formula; symmetry; case; method; result
(001)-oriented Ra2AuO3 surface; Immm, #71; film 13.4 angstroms in thickness; DFT (r2SCAN); mean density of states in a window of roughly ±0.2 eV centred on EF 0.068 states/eV per atom
PdSnSe4; C2/m, #12; -; HISS; "computed lowest direct band-gap energy E_dir 1.158 eV; mh* (harmonic average over directions) 0.286 m_0"
CaZnP; C2/m, #12; -; N12; formation energy from the elements -0.7 eV atom⁻¹
(10-11)-oriented Mg2Hf2Pt3 surface; R-3m, #166; film 3.9 angstroms in thickness; DFT (r2SCAN); work function Φ 3.2 eV